* Cl:Si(001)-2×1, band of the symmetric Si-Cl stretch of Cl bonded to Si (mixed with the Ge-Si stretch of Si bonded to three Cl and Ge; one mode per cell) at the reacting site after the step SiCl2(g) + Cl* → SiCl3* (at a surface Ge atom next to Ge), 2.4 nm² per periodic cell: rev-vdW-DF2 (remark: not checked against measurements; the product may have lower forms) IIR per cell (E ⊥ surface) 18 km/mol
* molecular H2 at an interstitial site in a-InGaZnO4 generated with a cooling rate of 3 K/ps, average over sites adjacent to voids: HSE06 + transition-state theory with r2SCAN prefactors (remark: a learned potential made the glass; not checked against measurements) log10 of the per-second rate of H2 relocation over the lowest barrier, 0 charge state, 100 °C 0.2
* amorphous gallium-zinc oxide (1:5 Ga:Zn), Zn atom (bonded to 3 O; to 4 O without the defect; 2.75 Å from the defect) at an O vacancy (charge 0; the missing O was bonded to 1 Ga and 3 Zn; nearest metals Ga at 1.6 Å, Zn at 1.7 Å, Zn at 2.6 Å, Zn at 2.8 Å and Ga at 3.2 Å): LAK on r2SCAN geometries (remark: such values missed their lab check; a learned potential made the glass) ⁶⁷Zn quadrupolar coupling constant C_Q 59.6 MHz
* β-trisilicon tetranitride, C-H pair (C_N–H_i), at the N site with 3 Si neighbors (average distance 1.74 Å), spin moment 1 μB in the -1 charge state and 0 μB in the -2 charge state, with the -1 charge state in a metastable structure: HISS (remark: one charge is never the lowest (negative U); the pair isn't bound at some charges; one vibration describes it poorly; such barriers missed their lab check, and real ones can be far lower) height of the crossing point above the initial-state minimum in the configuration coordinate diagram, electron capture at q = -1 0.14 eV
* wurtzite gallium mononitride, Ca-vacancy pair (Ca_Ga–V_Ga), total spin moment of 0 μB in the 0 charge state and 1 μB in the -1 charge state: HISS (remark: a lower electronic state was found; such values missed their lab check) vertical transition energy for radiative electron capture, initial charge state 0 0.90 eV, vertical absorption energy for exciting an electron from the defect at charge -1 to the conduction band 3.12 eV, classical (Franck-Condon) emission energy for radiative hole capture at charge -1 0.93 eV, E_abs for hole photoemission to the valence band from q = 0 (vertical) 3.16 eV
* B atom migration along the coincidence-matched Cu(111)/TiN(111) heterointerface with Ti-terminated TiN, 4:3 lattice match, 30° rotation, strains of -2.4% and -2.4% in TiN: DFT (r2SCAN) (remark: this method missed its lab check; an idealized interface) energy change on segregation from the lowest-energy site in bulk Cu (negative if energetically favourable) -1.38 eV
* intermediate 2 for water attack cleaving the Si–O bond of SiF3–OSiH3, a cluster model of SiO2, in aqueous solution, no further explicit waters, etchant at 1 mol/L, associative path; at this point: adduct: B3LYP-D4/C-PCM r(Si–O_leaving) 1.960 Å
* vitreous HfSiO4, reaction Hf-O + CH3OH → Hf-OCH3 + H-O of one molecule with one Hf-O bond, for one 1.87 Å Hf–O bond selected for low product energy, attacked Hf coordinated by 6 O, leaving O by 2 Hf, Hf–O–Hf angle 149°: PBE0-D3(BJ) on r2SCAN+rVV10 geometries (remark: a learned potential made the glass) calculated electronic gap of the cell at k = 0 before the gas molecule enters 6.71 eV, calculated zone-centre energy gap of the cell before the neighbouring molecule reacts 6.56 eV
* H at an interstitial site in amorphous In-W oxide (In:W = 14:1 at. ratio): HISS + transition-state theory with r2SCAN prefactors (remark: a learned potential made the glass; the activation energy is too high, to judge by measurements on In-Ga-Zn oxides) standard deviation over samples of Ea for defect diffusion, charge state +1, T from 100 to 400 °C 0.22 eV
* a bilayer of WSSe (S-W-Se from the bottom) on WSSe (Se-W-S from the bottom) sliding from AbA BcB to AbA CaC stacking, at +4% biaxial strain, sites lettered from the bottom, anions in capitals: r2SCAN+rVV10 (remark: not checked against measurements) sliding energy barrier per unit area 1.774 meV Å⁻², peak interlayer shear stress τ_max 462 MPa, monolayer (1L) 2D stiffness C11 109.2 N/m, monolayer (1L) 2D stiffness C12 23.8 N/m
* monoclinic HfO2 (P21/c), Ti on Hf's site next to interstitial H, charge 0, C1 symmetry, local vibrational mode: the 3rd highest of 3, a bend or wag of H across its bond to O: DFT (r2SCAN) (remark: may lie within the host's longitudinal optical band) harmonic vibrational frequency 861 cm⁻¹, harmonic wavenumber after ¹⁶O → ¹⁸O isotopic substitution of one oxygen atom 0.98 Å from the defect's hydrogen 859 cm⁻¹
* product complex of the gas-phase ligand exchange AlH(CH3)2 + Al(N(CH3)2)3 → Al(N(CH3)2)(CH3)2 + AlH(N(CH3)2)2, singlet spin state: ωB97M-V//ωB97X-D3(BJ) (remark: not checked against measurements) enthalpy relative to the separated reactants at 298 K -246.7 kJ mol⁻¹
* gas-phase reaction RuCl4 → RuCl3 + Cl: a collision-limit estimate on CCSD(T)//PBE0-D3(BJ) with Lindemann falloff (remark: not checked against measurements; a ground state's spin is unsure; the program warned about an electronic state; the products need a change of spin) log10 of the upper limit to the rate constant in s⁻¹ at 300 °C in 100 Pa of N2 -5.9
* disilicon dinitride oxide, primary N recoil, sinoite-type, c < b < a setting, 3-coordinated by Si, 200-atom cell, T = 0 K, PKA direction ~3° from [010], 26° from the closest bond direction, passing 0.6 Å from the N atom 2.8 Å ahead, one run, E_PKA = 27.1 eV: r2SCAN molecular dynamics d_min(O–Si) reached in the cell 1.50 Å, minimum Si–Si pair separation r_min attained in the simulation box 2.26 Å
* Al(N(CH3)2)3 adsorbed on Al-terminated θ-CuAl2(001) precovered with 15.9 Al per nm², slab cell with a surface area of 1.83 nm²: rev-vdW-DF2 (remark: this method missed its lab check on clean surfaces; an adsorbed state may be short-lived) adsorption energy ΔE_ads (exothermic negative) -2.61 eV, ΔE_ads relative to the clean surface (positive = weaker adsorption) 0.07 eV
* neutral aqueous hydrolysis of Zr(OH)3–OZr(OH)3 (a cluster mimicking ZrO2) at the Zr–O bond, no added explicit water, 1 mol L⁻¹ etchant, hydrolytic cleavage path: r2SCAN-D4/SMD//B3LYP-D4 (remark: this method missed its lab check; includes the metal's uptake of water; the metal may hold too few waters; forms with a further bridge, which can be much lower, were left out) ΔG of the reactant complex vs. separated reactants (25 °C) -16.9 kJ mol⁻¹, ΔGTS relative to the free reactants for Zr–O bond scission at 25 °C 36.9 kJ mol⁻¹, relative free energy of the product complex (PC) at 25 °C, with the sum of the isolated reactants set to zero 28.0 kJ mol⁻¹
* aqueous conversion of [Zn(C3H4N2)2(OH)(H2O)]⁺ (distorted tetrahedral, singlet, ligand bound by 2 ring N, protonated at ring N ×2) to [Zn(C3H4N2)2(OH)(H2O)2]⁺ (trigonal bipyramidal, singlet, ligand bound by 2 ring N, protonated at ring N ×2), balanced by liquid water; ligand, in any protonation state: imidazole: ωB97M-V/SMD//B3LYP-D4 with no outer waters (remark: not checked against measurements) standard Gibbs free energy change at 25 °C 12.3 kJ mol⁻¹
* Mo((CH3)3CN)2Cl2* → Mo((CH3)3CN)2Cl* + Cl* on Mo(110) with 14.3 Zn nm⁻² preadsorbed, slab cell with a surface area of 1.75 nm²: r2SCAN+rVV10//rev-vdW-DF2 (remark: the same calculation in rev-vdW-DF2 missed its lab check on clean surfaces' barriers; the clean surface's value is doubtful) difference in gas-referenced transition-state energy between the covered and clean surfaces (covered − clean) 4.09 eV
* amorphous MgAl2O4, reaction Al-O + HF → Al-F + H-O of one molecule with one Al-O bond, at one 1.84 Å bond picked for a low transition state, with the attacked Al bonded to 5 O, and the leaving O to 2 Al and 1 Mg at angles of 94° and 141° to the bond: PBE0-D3(BJ) on r2SCAN+rVV10 geometries (remark: not checked against measurements; a learned potential made the glass; the search is unsure in glasses with a metal) energy of the pre-reaction complex relative to the gas-phase molecule and the bare glass -0.44 eV
* amorphous-phase Ga2O3, Ga atom (bonded to 5 O; 2.87 Å from the defect) at interstitial H (charge -1; as H on metal; nearest metals Ga at 1.7 Å, Ga at 1.8 Å, Ga at 2.6 Å, Ga at 2.9 Å and Ga at 3.2 Å): LAK on r2SCAN geometries (remark: such values missed their lab check; a learned potential made the glass; usually not the lowest form at this charge) nuclear quadrupole coupling constant C_Q of ⁷¹Ga 7.7 MHz
* perovskite (SrZrO3)_8 containing 1 substitutional Cd at Sr positions, zero-stress geometry, space group Pm, pseudocubic a ≤ b ≤ c, one domain, T = 0 K, clamped lattice: DFT-PBEsol (remark: the same calculation in r2SCAN+rVV10 missed its lab check; the cell is polar, so this may be a frozen ferroelectric's response) lowest principal static dielectric constant 34.7, intermediate principal static relative permittivity 38.2, static relative permittivity εr (maximum principal value) 40.9
* amorphous indium-gallium oxide (2:1 In:Ga), O atom (bonded to 2 In and 1 Ga at 1.87 to 2.12 Å), non-defective cell, melt-quench realization 3: HSE06 on r2SCAN geometries (remark: such values missed their lab check; a learned potential made the glass) ¹⁷O quadrupolar coupling constant C_Q 5.17 MHz
* C (Fd-3m), As on C's site next to interstitial C, charge 0, spin 1/2, about Cs symmetry, nucleus: As with 5 C at 1.79 to 2.01 Å, part of the defect, 2.41 Å from the atom with the most spin: DD-PBE0 on HSE06 geometries (remark: its atoms moved far from the named sites) arsenic-75 quadrupolar coupling constant CQ -36.8 MHz, integrated spin magnetization in the atom's Voronoi volume 0.004 electrons
* vitreous GeSe, reaction Ge-Se + CH3OH → Ge-OCH3 + H-Se of one molecule with one Ge-Se bond, at one 2.58 Å bond picked as typical, with the attacked Ge bonded to 2 Se and 1 Ge, and the leaving Se to 3 Ge at angles of 92° and 93° to the bond, at the transition state: r2SCAN+rVV10 (remark: a learned potential made the glass; other bonds change too) imaginary vibrational frequency with the remaining glass atoms frozen 283 cm⁻¹, Ge(attacked)–Se(leaving) distance 3.20 Å, distance of the molecule's oxygen atom from the attacked germanium atom 1.89 Å, r(O_mol···H_transferred) 1.48 Å, interatomic distance between the departing Se and the migrating H 1.61 Å
* gas-phase dissociative ionization e⁻ + BMe2(SiMe3) → BMe2 + SiMe3⁺ + 2 e⁻: ωB97M-V//ωB97X-D3(BJ) (remark: not checked against measurements) thermodynamic energy threshold E_thr at 0 K 9.76 eV
* tetragonal (P42/nmc) HfO2 with Y on 9.38% of the cation sites and V on 9.38% of the cation sites, stress-free, one quasi-random Hf26Y3V3O64 cell: r2SCAN+rVV10 (remark: the tetragonal cell is distorted, and is tetragonal only on average; the cell is held, and may deform if free) effective polar optical phonon frequency 222 cm⁻¹
* cation-codoped polar orthorhombic ZrO2 containing Mg (3.12% of cation sites) and Mo (3.12% of cation sites), 0 GPa, one Zr30MgMoO64 quasirandom supercell, lowest of the unconstrained ferroelectric switching paths found, 32 formula units: HSE06 on r2SCAN+rVV10 geometries calculated band-gap energy (at the transition state) 3.7 eV
* Ir/Ag(111) (single adatom, 1.5% biaxial compression): DFT-PBEsol (remark: the same calculation in r2SCAN+rVV10 missed its lab check on metal adatoms; functionals disagree on its spin) adsorption energy relative to the free atom (negative = bound) -3.869 eV
* m-zirconium(IV) oxide, Si-Ti pair (Si_Zr–Ti_Zr), charge +1, spin 1/2, about C1 symmetry, nucleus: Zr with 7 O at 2.04 to 2.27 Å, 2.24 Å from the atom with the most spin: DD-PBE0 on HSE06 geometries (remark: a lower, rearranged state exists) quadrupole interaction constant eQV_zz/h for zirconium-91 19.7 MHz, integrated spin magnetization in the atom's Voronoi volume -0.003 electrons
* c-boron nitride, H incorporated on the N sublattice (H_N), neutral charge state, relaxed off-site H configuration: PBEsol (partly with r2SCAN force constants) + T-matrix (remark: not checked against measurements; from a small supercell, whose images affect the defect strongly; rough, as a distortion around the defect is nearly unstable) frequency of the lowest phonon-scattering resonance, sharp or broad, determined from scattering phase shifts 9.4 THz
* hexagonal La2O3 (P-3m1), Al on La's site next to Si on La's site, charge -1, atom: Al with 4 O at 1.76 to 1.81 Å, part of the defect: HSE06 ΔSCF on r2SCAN geometries (remark: such values missed their lab check, which had only other elements) Al 2p BE shift referenced to the aluminum-on-lanthanum defect with charge 0 -0.30 eV
* 4H-SiC (P63mc), interstitial C next to interstitial H, net spin 1 μB at charge 0 and 0 μB at charge -1, in a metastable form at charge -1: DD-r2SCAN (remark: such values missed their lab check) luminescence band width at 0 K for capture of a hole by the defect with charge -1 0.43 eV